Compound & Space group & System & Functional & Remark & Result \\
\hline
NiAs-type AlP & - & at 4 GPa & HSE12s & without LO-TO splitting & highest optical phonon frequency at Γ 483 cm⁻¹ \\
In2GaAlAs4 & Cm & - & hybrid DFT (HSE06) & - & calculated bandgap energy 0.9 eV \\
magnesium yttrium oxide (MgY2O4) & Imma & - & DFT (r2SCAN) & - & lowest q = 0 optical phonon frequency ν_opt (minus sign if imaginary) 100.5 cm⁻¹; lattice thermal conductivity at 300 K, averaged over x, y and z 5.779 W m-1 K-1; mean κ_lat of the monoisotopic crystal at T = 300 K 5.784 W m-1 K-1 \\
Fe6InSi & P4/mmm & - & DFT (r2SCAN) & doubtful: it relaxed to a cell whose proportions differ from the given one's by over 8% & calculated bandgap energy 0.0 eV \\
Y2InGaN4 & Amm2 & - & DFT (LDA) & - & lowest q = 0 optical phonon frequency ν_opt (minus sign if imaginary) 67.96 cm⁻¹ \\
CsAgMgTe2 & I-4m2 & +3% uniaxial strain along [100], other dimensions held & PBEsol+D3 & - & strain energy 4.786 meV/atom; uniaxial stress (tension positive) 1.557 GPa \\
cadmium indium tin oxide (CdIn2SnO6) & R-3 & - & B1WC & - & calculated smallest direct gap 2.245 eV \\
Ag2BaSiS2Te2 & C2 & +0.8% biaxial strain in the (001) plane & r2SCAN-L & - & calculated bandgap energy 1.2 eV \\